Computed values

At the mBEEF level, Sr2MgH6 (space group P-3m1) shows an atomic volume of 13 Å3/atom. At the PET-OMat-S (machine-learned potential) level, HfPt6Ge6 (space group P6/mmm) shows an atomic volume of 17 Å3/atom.